Calculations on the (100) facet of trirutile-type nickel tantalate (7.1 Å film) with GGA-PBEsol yield an ionization energy of 6.8 eV.
Calculations on a (10-11)-oriented slab of AuAg4 intermetallic (about 10 Å thick ({733} on the underlying cubic axes)) with WC yield a density of states within about 0.2 eV of the Fermi level of 0.248 states/eV per atom.
With HSE06 hybrid DFT, we obtain for a neutral Sc-on-Au antisite in ScAu4Zn3 [P4/mmm] (32-atom cell, from the pure elements) (remark: doubtful: it includes the strain energy of another functional's geometry) a formation energy of 0.1 eV.
With GGA-PBEsol, we obtain for a neutral Al-on-Ti antisite defect (site 2 of 5) in Ti5Cu3Al2 intermetallic [P3m1] (40-atom cell) a density of states within about 0.4 eV of the Fermi level of 0.799 states/eV per atom.
Calculations on Al substituting for Ga in Ni2GaGeO6 [R3] (1 in 4) with GGA-PBEsol yield a density of states within about 0.4 eV of the Fermi level of 0.252 states/eV per atom, a spin polarisation near the Fermi level of 76.68 %, a net spin moment of the cell of 12 μB and a largest spin moment on one atom of 1.194 μB.
Calculations on a neutral vacant Sr site in Sr3Ca3As4P2 [P-62m] (36-atom cell) with HLE16 (remark: doubtful: the moment doesn't fit the electron count, so bands are partly filled on this k-mesh) yield a net spin moment of the cell of 1.493 μB and a largest spin moment on one atom of 0.164 μB.
With HSE06 hybrid DFT, we obtain for the (010) facet of hafnium chromium silicide (HfCrSi) [Pnma] (6.8 Å film) a density of states within about 0.2 eV of the Fermi level of 0.373 states/eV per atom.
Calculations on Co2CuSn4 intermetallic [R-3m] with r2SCAN meta-GGA yield a lattice constant a of 4.110 Å, a lattice constant c of 26.37 Å, a density of 8.472 g/cm³, a mean distance to the nearest neighbour of 2.569 Å and a shortest distance between two atoms of 2.523 Å.
Calculations on the (100) facet of TlHBr2 [I4/mcm] (14.7 Å film) with HISS yield a calculated smallest direct gap of 3.915 eV.
With HSE06 hybrid DFT, we obtain for the (110) facet of gold copper silicide (AuCuSi) [F-43m] (4.0 Å film) (remark: doubtful) a density of states within about 0.2 eV of the Fermi level of 0.371 states/eV per atom.
With GGA-PBEsol, we obtain for YHfPt4Ga2 intermetallic [P-6m2] a volume of 18 Å³ per atom.
Calculations on substitutional Te on the Se site (site 1 of 2) in ordered PbS0.25Se0.75 [Cmmm] (1 in 12) with r2SCAN meta-GGA yield a substitution energy of 0.6 eV.
Calculations on a neutral S-on-Se antisite (site 3 of 4) in a sheet of Sn3GeS4Se4 (36-atom cell) with vdW-DF-C09 yield an electron affinity of 5.5 eV.
Calculations on a (100) film of Ti5Sn (about 8 Å thick, with Hf for the outermost Ti) with r2SCAN meta-GGA yield a work function of 4.2 eV.
Calculations on the (100) facet of copper indium disulfide (CuInS2) [Pnma] (19.2 Å film) with r2SCAN+SOC (remark: doubtful: it includes the strain energy of another functional's geometry) yield a surface energy of 0.4 J/m².
With HSE06 hybrid DFT, we obtain for substitutional K on the Sr site (site 1 of 2) in barium strontium titanium oxide (BaSr3Ti4O12) [P4/mmm] (1 in 6) a calculated gap between filled and empty levels of 0.000 eV.